Calculations on the (010) surface of BiTeS (C2/m) (8.5 Å film) with PBEsol+D3 (remark: doubtful: it includes the strain energy of another functional's geometry) yield a surface energy γ of 0.62 J/m2.

Calculations on In3MgBa(100) (No. 119) (4.8 Å thick layer) with r2SCAN yield a surface energy γ of 0.69 J/m2.